Simulation summary

According to GGA-PBE, ordered In0.5Ga0.5Sb0.5As0.5 (Cm) has a mean distance from the Sb site to its 4 nearest neighbours of 2.742 Å.